First-principles data

amorphous Al2O3 with 7.2 OH/nm², reaction Ru(PhEt)(Et-chd) → Ru(PhEt)* + Et-chd (Ru(PhEt)(Et-chd) = (1-ethyl-1,4-cyclohexadiene)(ethylbenzene)ruthenium), surface cell area 1.11 nm², p = 10 Pa / transition-state theory on optB88-vdW//r²SCAN+rVV10 (remark: r2SCAN+rVV10 missed its lab check on sticking probabilities; a lower path may exist; an upper limit; from a constrained structure, not a true saddle; one patch of a glass that a learned potential made; the slab has a lower form; with estimated vibrations) / E_a(from adsorbed state, 250 °C) in the Arrhenius rate law 2.45 eV / decadic logarithm of the rate coefficient in s⁻¹ for reaction out of the adsorbed state at 250 °C -11.3 / log10 of the reaction probability per surface collision at 250 °C -18.8
clean TiN(100) surface, reaction [C4H7O]* + Mo(cht)(CO)3 → [C4H7O]Mo(cht)(CO)2* + CO (Mo(cht)(CO)3 = tricarbonyl(cycloheptatriene)molybdenum) at a full inhibitor layer of butanal (bound by butanal → C4H7O* + ½ H2; 5.6 per nm²), surface cell area 1.78 nm², p = 10 Pa / transition-state theory on r²SCAN+rVV10 (remark: not checked against measurements; a spectator ligand has slipped on or left its metal; its electronic state is in doubt; with estimated vibrations) / E_a(from adsorbed state, 250 °C) in the Arrhenius rate law 2.92 eV / log10 of the pre-exponential factor for the reaction from the adsorbed state in s⁻¹ at 250 °C 10.8 / decadic logarithm of the rate coefficient in s⁻¹ for reaction out of the adsorbed state at 250 °C -17.3
bare Mo(110), reaction SiH3(NiPr2) → SiH2(NiPr2)* + H* (SiH3(NiPr2) = (diisopropylamino)silane) at a full inhibitor layer of butanethiol (bound by BuSH → C4H9S* + ½ H2; 5.9 per nm²), 1.54 nm² cell, gas at 10 Pa / transition-state theory on rev-vdW-DF2//r²SCAN+rVV10 (remark: not checked against measurements; from a constrained structure, not a true saddle; the inhibitors move aside, over an unknown barrier; the top may be a constrained point on the way into the layer; with estimated vibrations) / E_a(from adsorbed state, 250 °C) in the Arrhenius rate law 3.73 eV / decadic logarithm of the rate coefficient in s⁻¹ for reaction out of the adsorbed state at 250 °C -23.9 / log10 of the reaction probability per surface collision at 250 °C -39.0
methylated a-SiO2 representing SiOCH, with surface densities of 2.8 nm⁻² for Si-CH3 and 1.4 nm⁻² for OH, reaction O-H* + SiH4 → O-SiH3* + H2, surface cell area 1.45 nm², p = 10 Pa / transition-state theory on HSE06-D3(BJ)//r²SCAN+rVV10 (remark: r2SCAN+rVV10 missed its lab check on sticking probabilities; one patch of a glass that a learned potential made; the slab may have a lower form) / E_a(from adsorbed state, 250 °C) in the Arrhenius rate law 1.61 eV / decadic logarithm of the rate coefficient in s⁻¹ for reaction out of the adsorbed state at 250 °C -4.1 / log10 of the reverse rate constant in s⁻¹ at 250 °C -12.4 / log10 of the reaction probability per surface collision at 250 °C -15.2